First-principles data

## W native oxide, modeled as a-WO3 with 4.1 OH/nm², reaction C6H11O* + H* → C6H12O at a full inhibitor layer of 3-hexyne (bound by hexyne + H* → C6H11*; 2.7 per nm²), 1.46 nm² cell
transition-state theory on HSE06-D3(BJ)//r2SCAN+rVV10 results
remark: r2SCAN+rVV10 missed its lab check on layers' densities and losses; one patch of a glass that a learned potential made
Arrhenius E_a,fwd at 250 °C: 1.82 eV
lg(k_forward/s⁻¹) at 250 °C: -4.9
log10(k_−1/s⁻¹) for the reverse step at 250 °C: -0.2
E_a for desorption of the gaseous product (Arrhenius, 250 °C): 1.14 eV
base-10 logarithm of the product desorption rate constant in s⁻¹ at 250 °C: 8.3

## a-HfO2 with a surface OH coverage of 6.7 per nm², reaction GaCl3 → GaCl2* + Cl* at a full inhibitor layer of aniline (bound by aniline + OH* → C6H6N* + H2O; 4.2 per nm²), 1.19 nm² cell
rev-vdW-DF2//r2SCAN+rVV10 results
remark: not checked against measurements; one patch of a glass that a learned potential made
energy change of reaction from isolated reactants to adsorbed products: 0.01 eV

## clean (0001) surface of ruthenium, reaction Ta(NtBu)(NMe2)3 → C10H26N4Ta* + H* (by C-H scission; Ta(NtBu)(NMe2)3 = (tert-butylimido)tris(dimethylamido)tantalum) at a full inhibitor layer of butanethiol (bound by BuSH → C4H9S* + ½ H2; 5.7 per nm²), 1.57 nm² cell, gas at 10 Pa
transition-state theory on rev-vdW-DF2//r2SCAN+rVV10 results
remark: not checked against measurements; a surface atom is drawn up, over an unknown barrier; from a constrained structure, not a true saddle; the final products' energy is unknown; with estimated vibrations
log₁₀ of the net reaction rate per surface site (s⁻¹) at 150 °C, side reactions ignored: -65.2
log₁₀ of the net reaction rate per surface site (s⁻¹) at 250 °C, side reactions ignored: -54.1
log₁₀ of the net reaction rate per surface site (s⁻¹) at 350 °C, side reactions ignored: -46.6

## alpha-cristobalite SiO2(101) with 4.9 surface hydroxyls per nm² present as single silanols, reaction O-H* + MoCl5 → O-MoCl4* + HCl at a full inhibitor layer of (dimethylamino)trimethylsilane (bound by SiMe3(NMe2) + H* → SiC3H9* + C2H7N; 2.5 per nm²), 1.63 nm² cell
r2SCAN+rVV10 results
remark: not checked against measurements
apparent activation energy relative to the separated reactants: 1.33 eV
surface reaction barrier starting from the adsorbed state: 1.81 eV
ΔE_TS = E_TS(with inhibitor) − E_TS(without inhibitor), best site on each surface: 2.32 eV
energy change of reaction from isolated reactants to adsorbed products: 0.80 eV
ΔE, separated reactants → separated products: 0.43 eV

## pristine (100) surface of TiN, reaction [C2H5O]* + Mo(cht)(CO)3 → [C2H5O]Mo(cht)(CO)2* + CO (Mo(cht)(CO)3 = tricarbonyl(cycloheptatriene)molybdenum) at a full inhibitor layer of ethanol (bound by EtOH → C2H5O* + ½ H2; 6.7 per nm²), less one molecule per cell,, 1.78 nm² cell, gas at 10 Pa
transition-state theory on r2SCAN+rVV10 results
remark: not checked against measurements; a spectator ligand has slipped on or left its metal; no saddle was found; the products lie above the transition state; with estimated vibrations
log₁₀ of the net reaction rate per surface site (s⁻¹) at 150 °C, side reactions ignored: -19.2
log₁₀ of the net reaction rate per surface site (s⁻¹) at 250 °C, side reactions ignored: -15.4
log₁₀ of the net reaction rate per surface site (s⁻¹) at 350 °C, side reactions ignored: -12.8

## w-CoO(0001) with a bridging OH density of 5.7 × 10¹⁴ cm⁻² (Co native oxide model), MoO2Br2 adsorbed, 1.40 nm² cell
r2SCAN+rVV10 results
remark: includes a rearrangement of the surface
adsorption-induced change in cell dipole moment, positive with the positive end outward: -0.24 e Å
zero-point energy correction to the adsorption energy: 0.03 eV

## clean (110) surface of tungsten, reaction Ta(NMe2)5 → Ta(NMe2)4* + NMe2* (Ta(NMe2)5 = pentakis(dimethylamido)tantalum) at a full inhibitor layer of aniline (bound by aniline → C6H6N* + ½ H2; 2.7 per nm²), less one molecule per cell,, 1.48 nm² cell, gas at 10 Pa
transition-state theory on optB88-vdW//r2SCAN+rVV10 results
remark: not checked against measurements; a product has no bond to the surface, and might desorb; the product can fall back, so it assumes a further step that takes 1 s; with estimated vibrations
log₁₀ of the net reaction rate per surface site (s⁻¹) at 150 °C, side reactions ignored: -14.5
log₁₀ of the net reaction rate per surface site (s⁻¹) at 250 °C, side reactions ignored: -14.3
log₁₀ of the net reaction rate per surface site (s⁻¹) at 350 °C, side reactions ignored: -14.9

## bare Cu(111), reaction Ru(tmm)(CO)3 → Ru(tmm)(CO)2* + CO* (Ru(tmm)(CO)3 = tricarbonyl(trimethylenemethane)ruthenium) at a full inhibitor layer of 1-hexene (bound by BuCHCH2 → C6H11* + ½ H2; 2.7 per nm²), less one molecule per cell,, 1.48 nm² cell, gas at 10 Pa
transition-state theory on r2SCAN+rVV10 results
remark: not checked against measurements; an unconfirmed saddle; the inhibitors move aside, over an unknown barrier; with estimated vibrations
Arrhenius activation energy E_a with the adsorbed state as initial state, T = 250 °C: 0.57 eV
log10 of the prefactor of the reaction from the adsorbed state in s⁻¹ at 250 °C: 13.1
common logarithm of the forward reaction rate coefficient (per second, from the adsorbed state) at 250 °C: 7.6
log10(k_−1/s⁻¹) for the reverse step at 250 °C: 1.8
log10 of the site-normalised forward rate (s⁻¹) at 250 °C, reverse step neglected: 3.8